* cadmoselite (CdSe), C_Cd center: DD-RSH-CAM (remark: this charge state isn't settled) C–Se nearest-neighbour bond length for charge +2 2.01 Å, Δr(C) from the lattice site, q = +2 0.01 Å, C–Se nearest-neighbour bond length for charge 0 2.23 Å, Δr(C) from the lattice site, q = 0 0.02 Å
* 2H-MoSe₂, C_Mo center: DD-RSH-CAM C–Se nearest-neighbour bond length for charge -2 1.97 Å, Δr(C) from the lattice site, q = -2 0.82 Å